We ran rev-vdW-DF2 on solid Hf(C9H19O4Si2)2(OSiMe3)2 (C9H19O4Si2 has SMILES C[Si](C)(C)OC(=O)C=C([O-])O[Si](C)(C)C) (molecular crystal, SG C2/c, 2 f.u./primitive cell, hypothetical packing modeled on the Zr analog) and found that its mean Hf–O bond distance is 2.075 Å, its shortest nonbonded H...H distance between molecules is 2.24 Å, its shortest C···H contact between neighbouring molecules is 2.82 Å and its shortest O···H contact between neighbouring molecules is 2.63 Å.